Relaxed structures from a DFT study of As on Al's site near the interface of Al2O3 on cation-terminated In0.5Ga0.5As(001)

They can include metastable forms and reference structures, such as a clean host or a free molecule. Learned potentials proposed many of the starting structures, and made any amorphous part.

A periodic cell (Al57As49Ga28H2In28O98, charge -1, net moment 1 μB), relaxed in r2SCAN:
262
Lattice="11.849 0 0 0 11.7451 0 0.4268 0.5867 31.418" pbc="T T T"
In 6.541 5.638 0.016
In 0.501 0.104 0.082
Ga 9.105 3.13 0.089
O 7.892 10.589 0.141
Ga 2.684 3.309 0.247
In 11.438 6.611 0.274
In 6.149 0.063 0.463
Ga 2.94 9.162 0.869
Ga 8.992 9.275 0.862
As 4.405 4.75 1.513
As 7.667 1.816 1.657
As 10.271 4.711 1.655
As 1.707 1.673 1.838
As 1.565 7.468 1.831
As 7.55 7.47 1.751
As 10.571 10.78 1.887
As 4.444 10.634 2.015
In 0.07 3.229 3.122
In 5.947 3.281 3.08
Ga 9.046 0.375 3.225
Ga 3.128 6.087 3.192
Ga 8.906 6.079 3.245
In 6.026 8.971 3.293
In 0.108 9.121 3.325
Ga 3.031 0.355 3.406
As 1.714 4.644 4.631
As 7.665 10.552 4.62
As 4.488 1.81 4.718
As 10.333 1.851 4.712
As 7.543 4.642 4.695
As 4.357 7.6 4.731
As 10.319 7.579 4.673
As 1.708 10.559 4.798
In 6.066 0.257 6.132
In 0.122 6.136 6.119
Ga 8.984 9.087 6.133
In 11.913 0.327 6.173
Ga 3.063 3.23 6.161
Ga 8.948 3.242 6.186
In 6.002 6.153 6.18
Ga 3.055 9.093 6.232
As 7.615 1.744 7.635
As 1.695 1.775 7.63
As 4.405 4.688 7.639
As 10.351 4.7 7.613
As 1.673 7.614 7.636
As 7.607 7.652 7.619
As 4.45 10.573 7.63
As 10.326 10.562 7.609
Ga 3.067 0.296 9.084
Ga 8.979 0.28 9.1
In 6.018 3.223 9.103
In 11.931 3.228 9.115
Ga 3.046 6.155 9.093
Ga 8.995 6.182 9.07
In 6.015 9.105 9.129
In 11.916 9.097 9.091
As 7.633 4.718 10.53
As 1.677 10.574 10.521
As 10.344 1.736 10.571
As 4.416 1.766 10.563
As 1.667 4.732 10.562
As 4.419 7.593 10.559
As 10.347 7.617 10.57
As 7.614 10.579 10.58
Ga 3.041 3.26 11.995
Ga 8.993 3.258 12.01
Ga 3.006 9.063 11.964
Ga 8.97 9.081 12.025
In 11.95 0.268 12.055
In 6.054 0.351 12.057
In 6.056 6.164 12.054
In 11.946 6.179 12.097
As 4.386 10.534 13.34
As 1.655 1.849 13.45
As 7.634 1.87 13.512
As 4.428 4.691 13.478
As 10.357 4.675 13.533
As 7.656 7.613 13.538
As 10.334 10.516 13.479
As 1.68 7.673 13.563
Ga 3.054 0.297 14.733
Ga 9.009 0.326 14.891
In 6.002 9.174 14.858
In 5.967 3.26 15.05
Ga 3.082 6.146 14.951
Ga 9.005 6.105 15.047
In 11.955 3.259 15.081
In 11.784 9.001 15.073
As 1.547 10.753 16.18
As 7.486 10.766 16.241
As 4.497 1.488 16.299
As 4.515 7.64 16.388
As 10.37 1.687 16.462
As 1.797 4.718 16.484
As 7.62 4.681 16.564
As 10.33 7.449 16.675
Ga 2.836 9.096 17.353
Ga 8.922 9.333 17.532
Ga 3.046 2.864 17.617
In 6.463 6.661 17.874
In 0.273 0.449 18.027
Ga 8.97 3 18.005
O 1.545 7.943 18.121
In 6.195 0.527 18.239
In 0.429 6.162 18.259
O 9.764 10.629 18.459
O 1.602 2.084 18.555
O 7.434 8.443 18.588
O 7.966 1.716 18.93
O 4.348 3.227 18.948
H 9.814 3.937 18.923
O 2.688 10.058 19.03
O 3.421 5.957 19.489
Al 1.415 8.909 19.57
O 4.407 0.532 19.71
O 0.763 4.596 19.727
Al 4.621 4.762 19.747
O 6.096 5.806 19.778
Al 1.174 2.921 20.045
O 11.666 9.346 19.957
O 5.18 9.424 19.988
As 6.918 9.523 19.979
O 11.849 11.798 20.047
Al 10.4 10.661 20.067
Al 3.89 10.664 20.179
O 11.778 6.915 20.427
Al 4.39 2.154 20.582
Al 8.076 1.492 20.726
O 11.495 2.521 20.847
O 6.296 2.169 20.912
O 2.313 8.272 20.948
Al 3.135 6.758 20.963
O 9.635 0.489 21.099
O 2.627 2.887 21.075
Al 0.479 5.479 21.208
O 9.557 9.468 21.182
O 7.152 8.144 21.253
Al 11.035 8.314 21.303
O 4.788 4 21.364
Al 6.165 6.648 21.365
O 8.596 3.103 21.521
Al 11.485 0.855 21.647
O 3.102 10.604 21.831
Al 6.729 3.667 21.911
O 7.397 11.947 21.933
Al 10.324 3.286 21.964
O 2.14 5.62 21.96
O 4.543 6.86 22.011
O 4.321 1.181 22.228
O 10.992 4.91 22.237
O 1.276 0.947 22.443
Al 3.103 4.051 22.413
O 6.945 5.415 22.368
Al 8.537 8.542 22.43
O 9.929 7.394 22.458
Al 2.139 9.194 22.473
Al 6.017 1.084 22.607
O 0.334 8.968 22.575
Al 9.026 11.512 22.774
Al 2.879 12.088 22.856
O 10.902 11.407 23.003
O 11.033 2.326 23.284
O 6.549 2.688 23.371
Al 10.312 6.034 23.485
O 1.644 3.738 23.617
O 2.9 8.074 23.644
O 8.628 9.944 23.595
O 4.18 4.717 23.701
Al 1.07 2.066 23.826
Al 3.836 6.534 23.793
O 7.659 7.683 23.817
Al 11.822 10.191 23.821
O 8.88 1.145 23.966
Al 7.296 5.99 24.042
O 1.791 10.304 24.093
O 8.982 5.176 24.242
O 2.82 1.258 24.405
O 11.782 6.35 24.45
O 6.21 12.191 24.387
Al 7.37 1.761 24.599
Al 1.214 5.097 24.727
O 5.322 6.801 24.709
Al 10.339 1.682 24.922
Al 8.232 8.937 25.053
Al 2.425 8.959 25.101
Al 5.071 4.612 25.235
O 12.115 1.46 25.266
O 6.828 4.78 25.251
O 2.661 5.929 25.257
O 11.039 9.547 25.255
O 6.397 9.539 25.369
O 9.509 7.556 25.55
Al 8.558 4.139 25.712
Al 11.433 7.755 25.707
O 10.26 3.357 25.809
Al 3.732 1.437 25.905
Al 5.433 8.152 25.863
Al 6.122 11.214 25.862
O 4.665 3.001 25.98
O 7.861 2.511 26.064
O 1.272 8.299 26.23
O 3.762 8.735 26.215
O 9.781 0.497 26.299
O 1.065 4.291 26.315
O 4.615 11.782 26.562
O 8.617 9.697 26.669
Al 10.313 10.501 26.701
Al 0.779 1.036 26.858
O 4.561 5.344 26.896
Al 2.65 5.093 27.017
O 2.433 1.471 27.15
Al 11.453 3.652 27.102
Al 9.399 6.645 27.052
O 11.163 6.554 27.06
O 6.585 7.471 27.076
O 12.132 11.163 27.072
O 6.987 12.039 27.221
O 8.731 5.044 27.257
Al 8.487 1.284 27.383
Al 2.631 8.078 27.599
Al 4.886 3.651 27.743
O 11.588 2.057 27.892
O 1.946 6.435 27.989
Al 7.645 8.841 28.011
Al 5.616 6.328 28.121
O 3.135 3.8 28.217
O 10.838 9.45 28.216
O 4.185 7.544 28.422
O 6.063 9.712 28.425
Al 5.446 12.083 28.361
O 4.948 2.078 28.481
O 8.783 2.67 28.544
O 6.279 4.616 28.49
Al 12.134 6.197 28.454
O 8.879 7.466 28.457
Al 0.394 10.393 28.621
Al 8.022 4.226 28.724
O 11.774 4.486 28.698
O 1.989 9.507 28.698
Al 3.117 1.943 28.776
O 9.27 12.059 28.848
O 3.74 11.89 29.165
Al 10.622 1.373 29.251
Al 5.217 8.561 29.427
Al 9.999 8.472 29.457
O 8.445 9.505 29.503
O 6.217 7.117 29.739
O 11.453 7.183 29.679
O 11.796 11.745 29.734
Al 3.049 10.46 29.773
Al 8.101 11.16 29.798
O 6.539 12.012 29.843
O 1.75 2.122 29.933
Al 0.664 3.527 30.029
O 8.345 4.759 30.436
O 10.916 2.662 30.575
O 4.208 9.37 30.593
H 4.148 3.241 30.697
O 1.511 4.646 31.073
O 10.46 8.808 31.178
O 2.162 10.763 31.259

A periodic cell (Al57As49Ga28H2In28O98, charge -1, net moment 1 μB), relaxed in r2SCAN:
262
Lattice="11.849 0 0 0 11.7451 0 0.4268 0.5867 31.418" pbc="T T T"
In 0.46 0.119 0.072
Ga 9.129 3.146 0.08
O 7.918 10.619 0.136
Ga 2.674 3.404 0.317
In 11.407 6.619 0.301
In 6.165 0.075 0.471
Ga 2.916 9.168 0.878
Ga 8.98 9.285 0.911
As 4.307 4.897 1.552
As 7.651 1.864 1.658
As 10.248 4.724 1.684
As 1.683 1.691 1.829
As 7.497 7.535 1.773
As 1.518 7.502 1.863
As 10.554 10.817 1.906
As 4.435 10.648 2.009
In 5.896 3.376 3.011
In 0.063 3.249 3.138
Ga 9.012 0.404 3.236
Ga 8.865 6.136 3.239
Ga 3.032 6.094 3.259
In 6.025 9.017 3.331
In 0.089 9.166 3.344
Ga 3.026 0.384 3.394
As 4.495 1.85 4.696
As 10.328 1.86 4.727
As 1.663 4.646 4.715
As 7.533 4.654 4.688
As 4.342 7.621 4.75
As 10.314 7.601 4.691
As 7.655 10.59 4.677
As 1.727 10.575 4.813
In 6.055 0.31 6.145
Ga 8.989 9.101 6.149
In 11.924 0.337 6.17
Ga 3.072 3.229 6.172
Ga 8.943 3.257 6.186
In 0.094 6.164 6.16
In 6.005 6.169 6.171
Ga 3.071 9.102 6.252
As 1.721 1.76 7.65
As 4.435 4.682 7.65
As 10.351 4.697 7.644
As 7.634 7.636 7.638
As 10.358 10.558 7.628
As 7.636 1.751 7.668
As 1.696 7.614 7.669
As 4.473 10.583 7.656
Ga 3.084 0.28 9.104
Ga 9.022 0.276 9.106
In 6.04 3.227 9.123
In 11.962 3.224 9.11
Ga 3.087 6.144 9.097
Ga 9.016 6.168 9.099
In 6.067 9.114 9.125
In 11.941 9.091 9.112
As 4.463 1.729 10.583
As 10.395 1.725 10.591
As 1.728 4.694 10.572
As 7.678 4.689 10.572
As 4.484 7.583 10.555
As 10.403 7.582 10.607
As 7.699 10.548 10.602
As 1.697 10.563 10.564
Ga 3.068 9.041 11.942
In 6.135 0.322 12.046
Ga 3.087 3.208 12.002
Ga 9.048 3.225 12.034
In 11.976 0.262 12.098
In 0.173 6.132 12.106
In 6.125 6.168 12.057
Ga 9.057 9.054 12.063
As 4.469 10.5 13.317
As 4.53 4.625 13.447
As 1.706 1.82 13.514
As 7.715 1.805 13.548
As 1.789 7.628 13.541
As 10.432 4.628 13.56
As 7.743 7.583 13.576
As 10.411 10.475 13.563
Ga 3.138 11.983 14.715
In 6.002 9.072 14.846
Ga 3.203 6.084 14.875
In 6.114 3.281 15.044
Ga 9.047 12 14.967
Ga 9.175 6.122 15.077
In 11.999 9.002 15.098
In 11.889 3.119 15.151
As 4.554 1.53 16.253
As 1.903 10.6 16.263
As 7.451 10.649 16.307
As 1.857 4.668 16.376
As 4.632 7.458 16.393
As 10.491 1.411 16.605
As 7.83 4.58 16.579
As 10.609 7.41 16.68
Ga 9.019 9.118 17.378
Ga 3.087 2.892 17.57
Ga 3.334 9.089 17.64
In 6.636 6.528 17.848
Ga 8.968 2.716 18.015
In 6.037 0.403 18.142
In 0.731 12.02 18.141
O 1.722 8.201 18.28
In 1.193 6.171 18.379
O 1.67 2.112 18.573
O 7.876 8.12 18.666
O 9.163 10.385 18.737
O 7.788 1.49 18.917
O 4.296 3.353 18.93
O 4.456 9.751 18.958
H 9.664 3.577 19.099
O 1.993 10.716 19.416
O 3.194 6.048 19.522
O 4.473 0.655 19.668
Al 4.48 4.879 19.748
O 5.942 5.894 19.74
Al 1.24 9.156 19.663
O 0.741 4.597 19.754
As 7.574 9.449 19.874
Al 1.146 2.925 20.047
Al 3.627 10.876 20.043
O 11.571 11.882 19.966
O 11.379 9.35 20.084
Al 10.203 10.762 20.093
O 12.028 6.962 20.543
Al 4.391 2.287 20.564
Al 7.957 1.515 20.727
O 6.26 2.297 20.903
O 11.47 2.56 20.863
O 2.324 8.485 20.933
Al 2.996 6.891 21.034
O 9.508 0.531 21.131
O 2.583 2.92 21.079
O 8.996 9.602 21.061
O 7.092 8.126 21.242
O 4.688 4.098 21.343
Al 0.47 5.434 21.264
Al 6.088 6.676 21.338
Al 11.194 8.212 21.42
O 8.547 3.128 21.526
Al 11.403 0.884 21.645
Al 6.741 3.717 21.935
O 3.224 10.701 21.87
O 7.277 11.979 21.92
Al 10.272 3.316 21.965
O 2.114 5.659 22.023
O 4.47 6.9 21.981
O 4.276 1.33 22.199
O 10.902 4.966 22.232
O 1.225 0.934 22.417
Al 3.076 4.077 22.424
O 6.878 5.462 22.362
O 9.899 7.517 22.423
Al 8.389 8.546 22.478
Al 2.211 9.326 22.512
Al 5.942 1.136 22.632
O 0.385 9.016 22.616
Al 2.877 0.438 22.827
Al 8.913 11.541 22.788
O 10.825 11.346 22.914
O 10.976 2.295 23.25
O 6.511 2.725 23.383
Al 10.235 6.114 23.507
O 1.576 3.756 23.592
O 2.914 8.128 23.641
O 8.579 9.959 23.603
O 4.157 4.722 23.72
Al 1.028 2.072 23.81
Al 3.804 6.549 23.82
Al 11.818 10.25 23.843
O 7.64 7.693 23.857
O 8.814 1.16 23.964
Al 7.17 6.027 24.067
O 1.796 10.357 24.114
O 8.91 5.213 24.206
O 6.138 0.475 24.379
O 2.785 1.314 24.382
O 11.751 6.388 24.415
Al 7.309 1.781 24.622
Al 1.179 5.126 24.716
O 5.335 6.84 24.663
Al 10.294 1.683 24.919
Al 2.422 8.992 25.113
Al 8.22 8.955 25.087
O 12.074 1.405 25.223
Al 5.046 4.537 25.239
O 6.788 4.764 25.243
O 2.628 5.963 25.233
O 11.021 9.574 25.25
O 6.384 9.552 25.36
O 9.524 7.556 25.516
O 10.258 3.372 25.748
Al 8.544 4.152 25.67
Al 11.435 7.784 25.714
Al 6.067 11.215 25.849
Al 3.691 1.421 25.904
Al 5.425 8.164 25.869
O 4.665 2.951 25.977
O 7.855 2.526 26.063
O 1.264 8.321 26.221
O 3.756 8.738 26.213
O 1.048 4.299 26.289
O 9.75 12.227 26.259
O 4.558 11.754 26.54
O 8.606 9.688 26.689
Al 10.296 10.504 26.732
Al 0.743 1.032 26.842
O 4.55 5.324 26.866
Al 2.635 5.093 27.02
Al 9.407 6.649 27.037
O 6.594 7.455 27.038
O 2.396 1.468 27.133
Al 11.429 3.667 27.085
O 11.17 6.567 27.05
O 12.1 11.16 27.076
O 8.758 5.036 27.207
O 6.943 12.049 27.18
Al 8.472 1.241 27.357
Al 2.622 8.081 27.609
Al 4.886 3.633 27.749
O 11.553 2.062 27.843
O 1.928 6.44 27.977
Al 7.624 8.816 28.035
Al 5.639 6.312 28.11
O 3.129 3.791 28.192
O 10.823 9.443 28.227
O 6.319 4.579 28.429
O 4.183 7.525 28.397
O 8.879 7.465 28.436
O 6.034 9.69 28.408
Al 5.428 12.061 28.375
O 4.927 2.058 28.478
O 8.876 2.619 28.484
Al 12.119 6.201 28.469
Al 12.216 10.407 28.642
Al 8.083 4.178 28.668
O 11.775 4.483 28.679
O 1.967 9.507 28.692
Al 3.094 1.932 28.771
O 9.253 12.007 28.794
O 3.722 11.873 29.148
Al 10.551 1.42 29.212
Al 5.202 8.533 29.433
Al 9.982 8.464 29.478
O 8.416 9.481 29.519
O 6.229 7.104 29.7
O 11.434 7.185 29.691
O 11.753 11.774 29.717
Al 3.03 10.45 29.778
Al 8.105 11.144 29.809
O 6.543 12 29.831
O 1.731 2.12 29.907
Al 0.66 3.53 30.032
O 8.519 4.707 30.297
O 10.923 2.656 30.563
O 4.181 9.35 30.588
H 4.106 3.323 30.73
O 1.484 4.668 31.065
O 10.437 8.82 31.194
O 2.14 10.774 31.252
In 7.032 6.139 31.41

A periodic cell (Al57As49Ga28H2In28O98, charge -2), relaxed in r2SCAN:
262
Lattice="11.849 0 0 0 11.7451 0 0.4268 0.5867 31.418" pbc="T T T"
In 0.476 0.104 0.066
Ga 9.189 3.118 0.067
O 7.926 10.6 0.131
In 11.397 6.592 0.33
Ga 2.676 3.479 0.391
In 6.176 0.059 0.454
Ga 2.924 9.153 0.891
Ga 8.952 9.249 0.94
As 7.613 1.901 1.632
As 4.196 5.062 1.607
As 10.202 4.731 1.716
As 1.641 1.717 1.837
As 7.397 7.557 1.763
As 1.456 7.55 1.906
As 10.508 10.845 1.893
As 4.413 10.679 2.015
In 5.837 3.483 2.915
Ga 8.942 0.427 3.214
In 11.865 3.266 3.156
Ga 8.782 6.195 3.226
Ga 2.887 6.103 3.33
Ga 2.989 0.424 3.393
In 5.999 9.047 3.35
In 11.876 9.224 3.353
As 4.441 1.939 4.672
As 10.243 1.893 4.728
As 7.455 4.702 4.678
As 10.232 7.663 4.702
As 7.578 10.655 4.713
As 1.534 4.677 4.801
As 4.25 7.681 4.757
As 1.665 10.633 4.826
In 5.963 0.392 6.138
In 5.913 6.22 6.149
In 11.843 0.389 6.166
Ga 3.001 3.271 6.182
Ga 8.855 3.307 6.173
In 11.822 6.226 6.195
Ga 8.902 9.159 6.158
Ga 2.998 9.16 6.261
As 7.528 7.694 7.644
As 10.267 10.627 7.645
As 1.627 1.816 7.667
As 7.539 1.823 7.681
As 4.344 4.75 7.664
As 10.225 4.761 7.673
As 1.598 7.682 7.682
As 4.373 10.669 7.666
Ga 2.981 0.349 9.123
Ga 8.915 0.345 9.106
In 5.954 3.308 9.13
In 11.859 3.291 9.102
Ga 2.98 6.212 9.098
Ga 8.887 6.236 9.116
In 5.951 9.179 9.11
In 11.85 9.165 9.118
As 4.353 1.827 10.591
As 10.286 1.799 10.599
As 1.602 4.779 10.579
As 7.555 4.777 10.621
As 4.36 7.667 10.57
As 10.274 7.681 10.609
As 1.596 10.629 10.598
As 7.558 10.628 10.6
In 5.997 0.403 12.048
Ga 2.974 3.307 11.998
Ga 8.944 3.302 12.037
Ga 2.949 9.104 11.981
In 11.854 0.327 12.102
In 11.886 6.232 12.092
In 5.985 6.266 12.082
Ga 8.906 9.142 12.051
As 4.35 10.573 13.36
As 1.603 1.893 13.487
As 7.588 1.893 13.54
As 4.356 4.761 13.48
As 10.315 4.724 13.561
As 1.63 7.707 13.586
As 7.607 7.684 13.602
As 10.233 10.576 13.561
Ga 2.983 0.3 14.725
In 5.946 9.236 14.909
Ga 8.924 0.387 14.985
In 5.945 3.357 14.988
Ga 3.027 6.186 14.969
In 11.911 3.311 15.1
Ga 8.972 6.147 15.065
In 11.743 9.04 15.073
As 4.435 1.601 16.225
As 1.514 10.77 16.208
As 4.495 7.653 16.405
As 7.414 10.793 16.4
As 10.35 1.725 16.508
As 1.758 4.758 16.519
As 7.59 4.688 16.575
As 10.325 7.467 16.688
Ga 2.832 9.116 17.345
Ga 3.02 2.918 17.629
Ga 8.951 9.325 17.579
In 6.436 6.654 17.88
Ga 8.905 2.993 18.013
In 12.09 0.455 18.055
In 6.106 0.736 18.085
O 1.561 7.965 18.138
In 0.429 6.194 18.307
O 9.826 10.624 18.473
O 1.629 2.063 18.566
O 7.495 8.376 18.619
O 7.888 1.638 18.905
O 4.391 3.188 18.941
H 9.66 3.89 19.032
O 2.743 10.076 19.034
O 3.456 5.916 19.484
O 4.613 0.473 19.641
Al 1.468 8.936 19.584
O 0.792 4.572 19.736
Al 4.659 4.728 19.753
O 6.127 5.779 19.783
O 5.246 9.385 19.937
O 11.711 9.328 19.981
As 6.984 9.45 20
Al 1.2 2.897 20.057
Al 10.442 10.644 20.096
O 11.888 11.78 20.074
Al 3.982 10.631 20.165
O 11.795 6.877 20.431
Al 4.448 2.132 20.585
Al 8.085 1.441 20.726
O 11.513 2.497 20.827
O 6.331 2.147 20.906
O 2.356 8.239 20.935
Al 3.165 6.717 20.962
O 9.651 0.451 21.084
O 2.671 2.848 21.066
Al 0.504 5.443 21.224
O 9.583 9.423 21.173
O 7.184 8.114 21.262
Al 11.08 8.285 21.315
O 4.82 3.959 21.363
Al 6.196 6.605 21.376
O 8.622 3.052 21.512
Al 11.515 0.848 21.682
O 3.169 10.557 21.801
Al 6.773 3.624 21.925
O 7.411 11.889 21.907
Al 10.351 3.254 21.965
O 2.171 5.583 21.954
O 4.575 6.821 22.005
O 4.356 1.097 22.166
O 11.021 4.873 22.25
O 1.328 0.903 22.434
Al 3.135 4.017 22.419
O 6.977 5.372 22.364
Al 8.588 8.497 22.448
O 9.984 7.363 22.462
Al 2.193 9.154 22.469
Al 6.043 1.022 22.611
O 0.389 8.93 22.577
Al 9.052 11.462 22.768
Al 2.917 12.02 22.858
O 10.933 11.344 22.978
O 11.078 2.234 23.233
O 6.571 2.624 23.364
Al 10.351 6.011 23.514
O 1.68 3.697 23.606
O 2.952 8.039 23.637
O 8.661 9.9 23.594
O 4.225 4.673 23.699
Al 1.149 2.012 23.832
Al 3.878 6.492 23.816
O 7.708 7.632 23.804
Al 11.87 10.155 23.826
O 8.908 1.106 23.932
Al 7.319 5.948 24.049
O 1.86 10.284 24.063
O 9.012 5.117 24.194
O 2.89 1.235 24.378
O 11.842 6.304 24.447
O 6.24 12.124 24.359
Al 7.397 1.698 24.599
Al 1.269 5.054 24.741
O 5.383 6.757 24.698
Al 10.39 1.609 24.898
Al 2.486 8.934 25.098
Al 8.27 8.88 25.063
O 12.169 1.361 25.23
Al 5.117 4.554 25.244
O 6.874 4.708 25.225
O 11.09 9.496 25.248
O 2.719 5.889 25.254
O 6.435 9.476 25.343
O 9.576 7.482 25.512
O 10.339 3.295 25.736
Al 8.629 4.072 25.656
Al 11.499 7.713 25.715
Al 6.139 11.142 25.842
Al 3.777 1.394 25.909
Al 5.478 8.097 25.884
O 7.925 2.452 26.041
O 4.729 2.94 25.968
O 1.331 8.265 26.21
O 3.815 8.699 26.202
O 9.825 12.154 26.236
O 1.127 4.235 26.307
O 4.634 11.713 26.525
O 8.658 9.624 26.667
Al 10.354 10.433 26.722
Al 0.817 0.975 26.852
O 4.632 5.29 26.9
Al 2.708 5.049 27.048
Al 9.467 6.6 27.044
O 6.658 7.405 27.042
O 2.47 1.431 27.128
Al 11.496 3.608 27.087
O 11.232 6.533 27.072
O 12.169 11.101 27.069
O 8.848 4.974 27.175
O 7.013 11.981 27.167
Al 8.544 1.163 27.332
Al 2.676 8.04 27.611
Al 4.97 3.591 27.749
O 11.625 2.007 27.843
O 1.98 6.396 27.988
Al 7.667 8.764 28.032
Al 5.718 6.27 28.136
O 3.211 3.749 28.208
O 10.867 9.403 28.235
O 8.979 2.544 28.439
O 6.422 4.518 28.423
O 8.93 7.421 28.434
O 4.234 7.496 28.394
O 6.069 9.649 28.405
Al 5.48 12.001 28.359
O 4.991 2.006 28.46
Al 12.171 6.16 28.499
Al 8.195 4.111 28.632
Al 0.414 10.364 28.646
O 11.832 4.435 28.676
O 2.016 9.465 28.693
Al 3.159 1.896 28.772
O 9.304 11.945 28.785
O 3.775 11.828 29.136
Al 10.586 1.385 29.196
Al 10.013 8.426 29.489
Al 5.25 8.487 29.454
O 8.45 9.444 29.509
O 6.282 7.065 29.699
O 11.486 7.165 29.708
O 11.797 11.736 29.708
Al 3.075 10.415 29.78
Al 8.141 11.105 29.804
O 6.583 11.965 29.816
O 1.796 2.091 29.908
Al 0.709 3.489 30.037
O 8.761 4.662 30.181
O 10.987 2.594 30.572
O 4.214 9.314 30.606
H 4.122 3.372 30.826
O 1.48 4.665 31.067
O 10.419 8.777 31.22
O 2.169 10.762 31.241
In 7.083 5.928 31.391
